Formula; Space group; System; Functional; Result
KSrAs; F-43m; -; WC; computed bandgap 0.92 eV
SnSi4Ge2C; Pm; +2% equibiaxial strain in (001), other strain components zero; HSE06; computed bandgap 0.00 eV
Sr4OSe3; P4/mmm; -; r2SCAN+D3(BJ); computed Eg (direct) 2.123 eV
CsSrInI6; P312; -; r²SCAN; cell volume per atom 53.4 Å^3/atom
SnSe2O6; P2_1/c; +2.4% equibiaxial strain in (100), other strain components zero; HSE06; "average distance from each atom to its closest neighbor 1.736 Å; shortest O nearest-neighbour distance 1.689 Å; longest O–X distance (X = first-shell neighbor) 1.705 Å"
TaWGeSi3; P4mm; -; PET-MAD-S 1.6 (machine-learned potential); cell volume per atom 14.2 Å^3/atom
LiTaIrAl; F-43m; -; LDA (VWN); electron effective mass 0.32 mₑ
AgZnAsO4; I-4; -; TASK; electron effective mass 0.40 mₑ